Calculated properties

PBE+D3(BJ) run on In2Ga2S2TeSe in P31m, trigonal finished: heat of formation = -0.45 eV/atom
DFT-PBEsol run on GeSiO4 in P-421m finished: unit cell dimension a = 4.309 Å, cell parameter along the c axis = 5.576 Å
DFT-r2SCAN run on FeCo3Ni4B4 in Amm2 finished: D(E) averaged from about 0.4 eV below to about 0.4 eV above E_F = 0.649 states/eV per atom, spin polarization near E_F = -41.33 %, maximum site-projected spin moment = 2.782 μ_B, energy of mixing ΔE_mix (reference states: FeNiB and CoNiB, both in space group Fmmm) = -13.02 meV atom⁻¹
PBE+D3(BJ) run on ordered AlP0.5As0.5 in R3m, rhombohedral, (11-20) face, 5.9 Å film finished: calculated minimum direct energy gap = 0.310 eV